First-principles data

monoclinic V5Mo5Cr2 (space group C2/m) by r²SCAN => mean atoms-in-molecules (AIM) basin volume for V 11.2 Å^3, mean atoms-in-molecules (AIM) basin volume for Mo 17.1 Å^3, mean atoms-in-molecules (AIM) basin volume for Cr 12.9 Å^3